Within r2SCAN with semicore states, a Ga atom (bonded to 4 O at 1.82 to 1.89 Å) in non-crystalline In–Ga–Zn oxide with [In]:[Ga]:[Zn] = 5:1:3 (pristine, quenched model 4) (remark: such values missed their lab check; a learned potential made the glass) is found to have a ⁷¹Ga quadrupolar coupling constant C_Q of -17.4 MHz.
A Ga atom (bonded to 4 O at 1.82 to 1.91 Å) in a-Ga-Zn-O (cation ratio Ga:Zn = 1:1) (pristine, quenched model 2) was studied in r2SCAN meta-GGA (remark: such values missed their lab check; a learned potential made the glass), where its ⁷¹Ga quadrupolar coupling constant C_Q equals -16.6 MHz and its EFG tensor asymmetry equals 0.44.